Calculated properties

Calculations on Ge in place of one Ni atom 1.4 Å below the Al-terminated NiAl(100) surface with BEEF-vdW on rescaled rev-vdW-DF2 geometries (remark: the same calculation in rev-vdW-DF2 missed its lab check on pure metals; the clean slab may be magnetic; metastable, as the impurity lies over 1 eV lower away from the site) yield a substitution energy (Ge taken from solid Ge, Ni returned to ferromagnetic solid Ni) of 2.27 eV.

With PBE0-D3(BJ) on r2SCAN+rVV10 geometries, we obtain for the reaction Si-CH3 + H2 → Si-H + CH4 of one molecule with one Si-CH3 bond in amorphous SiC:H dielectric whose H atomic fraction is 42% (represented by Si₄₀C₄₄H₆₀) (mean from a sample of 3 typical bonds) (remark: the same calculation in r2SCAN+rVV10 missed its lab check on reaction energies; the glass is a bond-switching model) a reaction energy (from the free gas and the empty glass, with the by-product removed to the gas, negative if favourable) of -0.20 eV.

With optB88-vdW//rev-vdW-DF2, we obtain for Al(CH3CH(CH2)CH3)2(EtCp) adsorbed on Al-terminated RuAl(100) (remark: the same calculation in rev-vdW-DF2 missed its lab check) an adsorption energy (negative if bound) of -2.12 eV and a formation energy (against Al(s), CH4(g) and H2(g)) of 9.70 eV.

With RPBE, we obtain for substitutional In in nickel (Fm-3m) (remark: this method missed its lab check) a change in formation energy at a hydrostatic volume change of -1.5% of 159 meV, a change in formation energy at a hydrostatic volume change of +1.5% of -153 meV, a change in formation energy at -2% biaxial strain in the (111) plane of 313 meV, a change in formation energy at +2% biaxial strain in the (111) plane of -282 meV, a change in formation energy at -1% strain under uniaxial stress along [100] of 30 meV and a change in formation energy at +1% strain under uniaxial stress along [100] of -30 meV.

With r2SCAN-D4//ωB97X-D3(BJ), we obtain for gaseous MoCp(NO)⁻ (quartet, anion of: (cyclopentadienyl)(nitrosyl)molybdenum) (remark: the doublet is spin-contaminated, so the true gap may differ much) an electronic energy of the doublet relative to the quartet of 0.36 eV.

With LAK on r2SCAN geometries, we obtain for 3C-SiC (F-43m) with Te on 3.7% of the Si sites (1.8×10²¹ cm⁻³) (periodic array of neutral dopants, at the undoped r2SCAN lattice, site symmetry -43m, no spin-orbit coupling) (remark: not checked against measurements; another form is close in energy, and other methods may prefer it) a Fermi level above the conduction band edge (undoped host with as many electrons in rigid bands) of 1.035 eV and a density of states at the Fermi level (undoped host with as many electrons in rigid bands) of 6.2e+21 per eV per cm³.

Calculations on a defect pair of F substituting for O and F in an interstitial position in α-quartz silica (P3₂21) (ground-state structure at each charge state q) with hybrid DFT (HSE06) (remark: the pair may not be bound; not checked against measurements) yield a transition level above valence band (0/-2) of 7.10 eV, a pressure coefficient of the transition level's height above the valence band (0/-2) of -36 meV/GPa and a pressure coefficient of the transition level's depth below the conduction band (0/-2) of 141 meV/GPa.

Calculations on P in place of one Ti atom 1.8 Å below the Si-terminated C54-TiSi2(111) surface (axes a < b < c, P relaxes off the site) with RPBE on rescaled rev-vdW-DF2 geometries (remark: the same calculation in rev-vdW-DF2 missed its lab check on pure metals; the clean surface is partly reconstructed; metastable, as the impurity lies lower away from the site) yield a substitution energy (P taken from gaseous PH3 minus 3/2 H2, Ti returned to solid Ti) of 3.27 eV and a segregation energy (from the like site 4.7 Å deep, negative if this site is favored) of -0.74 eV.

With HSE06 ΔSCF on r2SCAN+rVV10 geometries, we obtain for a Cl atom (in ClMoO2; bonded to Mo) of the adsorbed product of the step O-H* + MoO2Cl2 → O-MoO2Cl* + HCl on GaAs(110) with coadsorbed OH and H, one on each first-layer Ga and As atom, respectively (surface coverage 0.74 nm⁻²) (remark: not checked against measurements; the surface is metastable, as it has a lower form; the product may have lower forms; less sure, as electrons probably drifted into a level that the hole pulls down) a core-level Cl 2p3/2 binding-energy shift (relative to Cl bonded to Mo in gaseous MoO2Cl2) of -1.96 eV.

Calculations on a Zn atom (bonded to 5 O; to 6 O without the defect; 2.32 Å from the defect) at an O vacancy holding one H (charge +1; as H on metal; the missing O was bonded to 2 In, 1 Ga and 1 Zn; nearest metals Ga at 2.0 Å, In at 2.3 Å, Zn at 2.3 Å, In at 2.4 Å and Zn at 3.3 Å) in amorphous InGaZnO4 with LAK on r2SCAN geometries (remark: such values missed their lab check; a learned potential made the glass) yield a quadrupole coupling C_Q of ⁶⁷Zn of 16.2 MHz.

With B3LYP-D4/C-PCM, we obtain for Ga–P bond scission in Ga(OH)₂(H₂O)-PH₂, a molecular model of GaP, via acidic hydrolysis with H₃O⁺ in water (no further explicit waters, etchant at 1 mol/L, hydrolysis) (remark: this method missed its lab check; the metal has fewer neighbors than in many solids, so may react far more easily than its film; the metal may hold too few waters; with so few waters the separated reactants lie too high, so the etchant seems too reactive; ωB97M-V's barriers on metals are below measured ones) a Gibbs energy rise at 25 °C (between the two points that set ωB97M-V's barrier) of 75.1 kJ/mol.

Calculations on the reaction RhCp(CO)2* → Rh(cyclo[CCHCHCHCH])(CO)2* + H* on Rh(111) precovered with 5.1 O per nm² (1.57 nm² cell) with harmonic transition-state theory on RPBE//rev-vdW-DF2 (remark: may be too fast, as any rise to the separated fragments isn't counted) yield a log10 of the forward rate constant in s⁻¹ (200 °C) of -1.7, a log10 of the forward rate constant in s⁻¹ (300 °C) of 0.8, a log10 of the forward rate constant in s⁻¹ (400 °C) of 2.6 and a log10 of the reaction probability per collision from the gas (300 °C, if the layer doesn't block it) of -11.6.